Within r²SCAN+rVV10 with HSE06 band edges, lanthanum oxide (110) (Ia3̄) with a gold (110) (Fm3̄m) overlayer (remark: this method failed a lab check: a barrier's change between two metals on one substrate) is found to have an n-type SBH of 2.28 eV and a p-type SBH of 2.63 eV.